At the PBEsol ΔSCF on r²SCAN+rVV10 geometries level, a Zn atom (in C2H5Zn; bonded to C, and to 2 N of the surface) of reacted ZnEt2 (split into C2H5Zn (on N) and C2H5 (on Si)) on bare (10-10)-oriented β-Si3N4 surface (coverage 0.76 per nm²) (remark: not checked against measurements; other products may be lower) shows a Zn 2p3/2 core-level binding-energy shift relative to Zn with 2 C neighbours in gaseous DEZ of -1.25 eV.
At the HSE06 ΔSCF on r²SCAN+rVV10 geometries level, a Zn atom (in C2H5Zn; bonded to C, and to 2 C and 2 Si of the surface) of reacted ZnEt2 (split into C2H5Zn (on C and Si) and C2H5 (on Si)) on bare 4H-SiC(11-20) (coverage 0.93 per nm²) (remark: not checked against measurements; other products may be lower) shows a Zn 2p3/2 core-level binding-energy shift relative to Zn with 2 C neighbours in gaseous DEZ of -0.70 eV.